DFT results

near-interface Si dangling bond with two C and one N back-bonds at nitrided SiO₂ on 4H-SiC(112̄0), 0.6 Å into the 4H-SiC from interface 1, total charge 0, reaction: Si-H + H′2 → Si-H′ + HH′ | HISS + transition-state theory with a kT/h prefactor (remark: one path at one site in one model; an end point may not be fully relaxed; the same calculation in HSE06 missed its lab check) | decadic logarithm of the ZPVE-corrected rate constant of the reverse reaction in s⁻¹ at 125 °C: -11.5 | decadic logarithm of the ZPVE-corrected rate constant of the reverse reaction in s⁻¹ at 400 °C: -1.3
SiO2 on Si0.75Ge0.25(001) strained to Si, Si dangling bond (backed by two Si and one Ge, a model of the Pb1 centre) near the interface, 1.0 Å into the Si0.75Ge0.25 from interface 1, total charge 0, reaction: Si-H + HF → Si-F + H2 | r2SCAN+rVV10 + transition-state theory with a kT/h prefactor (remark: one path at one site in one model; the products have a lower arrangement; not checked against measurements) | decadic logarithm of the ZPVE-corrected rate constant of the reverse reaction in s⁻¹ at 125 °C: -5.6 | decadic logarithm of the ZPVE-corrected rate constant of the reverse reaction in s⁻¹ at 400 °C: 2.2
near-interface Si dangling bond (back bonds: 2 Si, 1 O) in a HfO2/SiO2/Si(001) stack, 0.5 Å into the Si from interface 4, the lower (001) face of Si against SiO2, total charge 0, reaction: Si• + H2O → Si-OH + H | HSE06 + transition-state theory with a kT/h prefactor (remark: one path at one site in one model; the released atom ends up bonded, not free; not checked against measurements) | decadic logarithm of the ZPVE-corrected rate constant of the reverse reaction in s⁻¹ at 125 °C: -5.9 | decadic logarithm of the ZPVE-corrected rate constant of the reverse reaction in s⁻¹ at 400 °C: 2.0
near-interface trivalent germanium (two Ge back bonds, one O back bond), GeO2 on Ge(001), 0.9 Å into the Ge from interface 1, total charge 0, reaction: Ge-H + H2O → Ge-OH + H2 | r2SCAN + transition-state theory with a kT/h prefactor (remark: one path at one site in one model; an end point may not be fully relaxed; more than one step, with one saddle converged; the products have a lower arrangement; not checked against measurements) | decadic logarithm of the ZPVE-corrected rate constant of the reverse reaction in s⁻¹ at 125 °C: 7.3 | decadic logarithm of the ZPVE-corrected rate constant of the reverse reaction in s⁻¹ at 400 °C: 9.8
near-interfacial N-centered dangling bond (back-bond atoms: 2 Si) in a nitrided-SiO2-on-Si(001) structure, 1.9 Å into the amorphous SiO2 from interface 2, total charge -1, reaction: N-H → bare N + H in a nearby bond | HISS + transition-state theory with a kT/h prefactor (remark: one path at one site in one model; the products have a lower arrangement; not checked against measurements) | decadic logarithm of the ZPVE-corrected rate constant of the reverse reaction in s⁻¹ at 125 °C: 10.3 | decadic logarithm of the ZPVE-corrected rate constant of the reverse reaction in s⁻¹ at 400 °C: 11.6
V_O near the m-HfO2(001)/a-SiO2 interface, 2.2 Å into the amorphous SiO2 from interface 1, total charge 0, reaction: among the atoms of Si-Si + a free H atom, a step that breaks Si-Si and Si-O and forms Si-H | RPBE + transition-state theory with a kT/h prefactor (remark: one path at one site in one model; a more direct path may be much lower; not checked against measurements) | decadic logarithm of the ZPVE-corrected rate constant of the reverse reaction in s⁻¹ at 125 °C: -0.1 | decadic logarithm of the ZPVE-corrected rate constant of the reverse reaction in s⁻¹ at 400 °C: 5.4
regular Si-O bond near the interface of HfO2/SiO2 on Si0.75Ge0.25(001) strained to Si, 0.5 Å into the amorphous SiO2 from interface 1, the upper (001) face of Si0.75Ge0.25 against SiO2, total charge 0, reaction: Si-O + H2O → Si-OH + H-O | RPBE + transition-state theory with a kT/h prefactor (remark: one path at one site in one model; the end differs between HSE06 and r2SCAN; not checked against measurements) | decadic logarithm of the ZPVE-corrected rate constant of the reverse reaction in s⁻¹ at 125 °C: 9.7 | decadic logarithm of the ZPVE-corrected rate constant of the reverse reaction in s⁻¹ at 400 °C: 11.2
oxygen vacancy near the a-Al2O3/a-InGaZnO4 interface, 6.6 Å into the amorphous InGaZnO4 from interface 2, total charge +2, reaction: H in the O vacancy + H on a nearby anion → the vacancy + H2 | HISS + transition-state theory with a kT/h prefactor (remark: one path at one site in one model; not checked against measurements) | decadic logarithm of the ZPVE-corrected rate constant of the reverse reaction in s⁻¹ at 125 °C: 1.4 | decadic logarithm of the ZPVE-corrected rate constant of the reverse reaction in s⁻¹ at 400 °C: 6.4
an O vacancy near the interface of amorphous HfO2 on amorphous InGaZn4O7, 0.6 Å into the amorphous InGaZn4O7 from interface 1, total charge 0, reaction: the O vacancy + H2 → 2 H on its cations | HISS + transition-state theory with a kT/h prefactor (remark: one path at one site in one model; the H2 is bound to the site; the products have a lower arrangement; not checked against measurements) | decadic logarithm of the ZPVE-corrected rate constant of the reverse reaction in s⁻¹ at 125 °C: -5.6 | decadic logarithm of the ZPVE-corrected rate constant of the reverse reaction in s⁻¹ at 400 °C: 2.2
oxygen vacancy near the a-Al2O3/a-InGaZn4O7 interface, 2.6 Å into the amorphous InGaZn4O7 from interface 2, total charge 0, reaction: the O vacancy + H2 → 2 H on its cations | r2SCAN + transition-state theory with a kT/h prefactor (remark: one path at one site in one model; not checked against measurements) | decadic logarithm of the ZPVE-corrected rate constant of the reverse reaction in s⁻¹ at 125 °C: -1.5 | decadic logarithm of the ZPVE-corrected rate constant of the reverse reaction in s⁻¹ at 400 °C: 4.6
regular network O atom close to the interface of amorphous HfO2 on amorphous In2O3, 1.6 Å into the amorphous In2O3 from interface 2, total charge +1, reaction: O-H → H on another O, sought towards the channel's middle | r2SCAN + transition-state theory with a kT/h prefactor (remark: one path at one site in one model; not checked against measurements) | decadic logarithm of the ZPVE-corrected rate constant of the reverse reaction in s⁻¹ at 125 °C: 7.0 | decadic logarithm of the ZPVE-corrected rate constant of the reverse reaction in s⁻¹ at 400 °C: 9.6
Ga dangling bond back-bonded to three As atoms near the HfO2/GaAs(110) interface, 1.0 Å into the GaAs from interface 2, the lower (110) face of GaAs against HfO2, total charge +1, reaction: Ga-H + H on an anion → bare Ga + H2 | HSE06 + transition-state theory with a kT/h prefactor (remark: one path at one site in one model; not checked against measurements) | decadic logarithm of the ZPVE-corrected rate constant of the reverse reaction in s⁻¹ at 125 °C: 6.5 | decadic logarithm of the ZPVE-corrected rate constant of the reverse reaction in s⁻¹ at 400 °C: 9.3
oxygen vacancy near the a-SiO2/a-InGaZnO4 interface, 6.4 Å into the amorphous InGaZnO4 from interface 1, total charge 0, reaction: the O vacancy + H2 → 2 H on its cations | HSE06 + transition-state theory with a kT/h prefactor (remark: one path at one site in one model; not checked against measurements) | decadic logarithm of the ZPVE-corrected rate constant of the reverse reaction in s⁻¹ at 125 °C: -3.5 | decadic logarithm of the ZPVE-corrected rate constant of the reverse reaction in s⁻¹ at 400 °C: 3.4
an N vacancy near the interface of Si3N4 on the polar faces of GaN, 1.4 Å into the GaN from interface 1, the Ga face, (0001), of GaN against Si3N4, total charge +1, reaction: the N vacancy + H2 → 2 H on its cations | r2SCAN + transition-state theory with a kT/h prefactor (remark: one path at one site in one model; not checked against measurements) | decadic logarithm of the ZPVE-corrected rate constant of the reverse reaction in s⁻¹ at 125 °C: -12.5 | decadic logarithm of the ZPVE-corrected rate constant of the reverse reaction in s⁻¹ at 400 °C: -1.9
oxygen vacancy near the a-Al2O3/a-In3GaZn2O8 interface, 2.2 Å into the amorphous Al2O3 from interface 1, total charge +1, reaction: H in the O vacancy → the vacancy + H on a nearby anion | r2SCAN + transition-state theory with a kT/h prefactor (remark: one path at one site in one model; an end point may not be fully relaxed; more than one step, with one saddle converged; the products have a lower arrangement; not checked against measurements) | decadic logarithm of the ZPVE-corrected rate constant of the reverse reaction in s⁻¹ at 125 °C: -12.9 | decadic logarithm of the ZPVE-corrected rate constant of the reverse reaction in s⁻¹ at 400 °C: -2.1
Ga dangling bond back-bonded to three N atoms near the Al2O3/Al0.25Ga0.75N(0001) interface, 0.9 Å into the Al0.25Ga0.75N from interface 1, the Ga face, (0001), of Al0.25Ga0.75N against Al2O3, total charge 0, reaction: Ga-H + H2O → Ga-OH + H2 | HISS + transition-state theory with a kT/h prefactor (remark: one path at one site in one model; the products have a lower arrangement; not checked against measurements) | decadic logarithm of the ZPVE-corrected rate constant of the reverse reaction in s⁻¹ at 125 °C: 2.0 | decadic logarithm of the ZPVE-corrected rate constant of the reverse reaction in s⁻¹ at 400 °C: 6.7
an O vacancy near the interface of Hf0.5Zr0.5O2/SiO2 on Si(001), 0.1 Å into the amorphous Hf0.5Zr0.5O2 from interface 2, the first interface of SiO2 with Hf0.5Zr0.5O2, total charge +1, reaction: H in the O vacancy → the vacancy + H on a nearby anion | HSE06 + transition-state theory with a kT/h prefactor (remark: one path at one site in one model; the products have a lower arrangement; not checked against measurements) | decadic logarithm of the ZPVE-corrected rate constant of the reverse reaction in s⁻¹ at 125 °C: 7.6 | decadic logarithm of the ZPVE-corrected rate constant of the reverse reaction in s⁻¹ at 400 °C: 10.0
near-interface trivalent germanium (two Ge back bonds, one O back bond), Al2O3 on Ge(001), 0.3 Å into the Ge from interface 2, the lower (001) face of Ge against Al2O3, total charge 0, reaction: Ge• + H2 → Ge-H + H | HISS + transition-state theory with a kT/h prefactor (remark: one path at one site in one model; the released atom ends up bonded, not free; an end point may not be fully relaxed; more than one step, with one saddle converged; not checked against measurements) | decadic logarithm of the ZPVE-corrected rate constant of the reverse reaction in s⁻¹ at 125 °C: 2.8 | decadic logarithm of the ZPVE-corrected rate constant of the reverse reaction in s⁻¹ at 400 °C: 7.2
an O vacancy near the interface of amorphous Al2O3 on amorphous InGa3Zn2O8, 0.8 Å into the amorphous InGa3Zn2O8 from interface 2, total charge 0, reaction: the O vacancy + H2 → 2 H on its cations | HSE06 + transition-state theory with a kT/h prefactor (remark: one path at one site in one model; not checked against measurements) | decadic logarithm of the ZPVE-corrected rate constant of the reverse reaction in s⁻¹ at 125 °C: -4.9 | decadic logarithm of the ZPVE-corrected rate constant of the reverse reaction in s⁻¹ at 400 °C: 2.6
unsaturated As bond with As, Ga and In back-bonds, one each, near the interface of Al2O3 on As-terminated In0.5Ga0.5As(001), 1.4 Å into the In0.5Ga0.5As from interface 2, the lower As-terminated (001) face of In0.5Ga0.5As against Al2O3, total charge 0, reaction: As-H → bare As + H in a nearby bond | HSE06 + transition-state theory with a kT/h prefactor (remark: one path at one site in one model; the bonds that change differ from those named; not checked against measurements) | decadic logarithm of the ZPVE-corrected rate constant of the reverse reaction in s⁻¹ at 125 °C: -5.1 | decadic logarithm of the ZPVE-corrected rate constant of the reverse reaction in s⁻¹ at 400 °C: 2.5
an O vacancy near the interface of amorphous Al2O3 on bixbyite In2O3(001), 4.7 Å into the bixbyite In2O3 from interface 1, total charge 0, reaction: the O vacancy + H2 → 2 H on its cations | RPBE + transition-state theory with a kT/h prefactor (remark: one path at one site in one model; an end point may not be fully relaxed; not checked against measurements) | decadic logarithm of the ZPVE-corrected rate constant of the reverse reaction in s⁻¹ at 125 °C: -0.7 | decadic logarithm of the ZPVE-corrected rate constant of the reverse reaction in s⁻¹ at 400 °C: 5.1
missing O atom near the interface of a Si4O5N2 film on Si(001), 0.3 Å into the amorphous Si4O5N2 from interface 1, total charge 0, reaction: Si-Si + HF → Si-F + H-Si | r2SCAN + transition-state theory with a kT/h prefactor (remark: one path at one site in one model; not checked against measurements) | decadic logarithm of the ZPVE-corrected rate constant of the reverse reaction in s⁻¹ at 125 °C: -20.0 | decadic logarithm of the ZPVE-corrected rate constant of the reverse reaction in s⁻¹ at 400 °C: -6.3
oxygen vacancy near the a-HfO2/a-InGaZnO4 interface, 0.5 Å into the amorphous InGaZnO4 from interface 2, total charge 0, reaction: the O vacancy + H2 → 2 H on its cations | RPBE + transition-state theory with a kT/h prefactor (remark: one path at one site in one model; the H2 is bound to the site; not checked against measurements) | decadic logarithm of the ZPVE-corrected rate constant of the reverse reaction in s⁻¹ at 125 °C: 8.0 | decadic logarithm of the ZPVE-corrected rate constant of the reverse reaction in s⁻¹ at 400 °C: 10.2
oxygen vacancy near the a-HfO2/a-InGa3Zn2O8 interface, 1.0 Å into the amorphous HfO2 from interface 1, total charge +1, reaction: H in the O vacancy → the vacancy + H on a nearby anion | r2SCAN + transition-state theory with a kT/h prefactor (remark: one path at one site in one model; the products have a lower arrangement; not checked against measurements) | decadic logarithm of the ZPVE-corrected rate constant of the reverse reaction in s⁻¹ at 125 °C: 8.3 | decadic logarithm of the ZPVE-corrected rate constant of the reverse reaction in s⁻¹ at 400 °C: 10.4